Crystal & Space group & Method & Lowest zone-center optical phonon frequency (negative if imaginary) [cm-1] \\
\hline
HfSn$_{2}$ & Cmcm, #63 & DFT-HSE06 & 60.49 \\